Calculated properties

hydroxylated α-cristobalite SiO₂(101) with 4.9 single silanols per nm², reaction O-InMe2* + O3 → O-InMe(OOOMe)* (oxidant's insertion; following O-H* + InMe3 → O-InMe2* + CH4; the grafted In is bonded to one O and one OH of the surface), 1.63 nm² cell by ωB97M-V//r2SCAN+rVV10 (remark: not checked against measurements; one determinant describes ozone poorly) -> transition-state energy (relative to the separated reactants) -0.26 eV, reverse barrier 2.58 eV